Simulation summary

Formula; Case; Functional; Remark; Result
α-cristobalite SiO2(101) surface with 4.9 single silanol groups per nm²; "band of the O-C stretch of CH3 bonded to O (the lower in wavenumber of 2 such; one mode per cell) at the reacting site after the step O-Hf(OMe)3* → O-HfH(OMe)2* + H2C=O (earlier: Hf(OMe)4 monomer binds at O-H and loses OMe as MeOH), A_cell = 1.6 nm²"; DFT-PBEsol; "not checked against measurements; another conformer than in r2SCAN+rVV10; the product may have lower forms"; infrared intensity (per cell, field normal to the surface) 15 km/mol
bare Ta(110) substrate; ordered monolayer of the carboxylic acid C12H24O2 (R-COOH → RCOO* + ½ H2, R = undecyl); r2SCAN+rVV10 on rev-vdW-DF2 geometries; "this kind of calculation missed its lab check; at one density or more, a carboxylate has bent over, and binds through its carbon too"; packing density with the lowest energy per molecule (out of 3.72, 4.35 and 5.21) 3.72 molecules/nm²
Ru(0001)-p(2×2)-O (θ = 1/4, hcp sites); "C atom (bonded to H and 2 C, and to Ru of the surface; C-C 1.44 to 1.45 Å, C-surface Ru 2.40 Å) of intact adsorbed CpH, adsorption density 0.99 nm⁻²"; r2SCAN+rVV10; a bond of the surface opens; "bond length C-H 1.09 Å; height above the adsorbate-free surface's top heavy atom 0.9 Å"
the gas-phase ion-pair formation e⁻ + Ir(CO)(PMe3) → Ir(CO)⁻ + PMe3⁺ + e⁻; -; CCSD(T)//ωB97X-D3(BJ); "not checked against measurements; includes a large, rough spin-orbit shift"; thermochemical threshold energy at 0 K 8.75 eV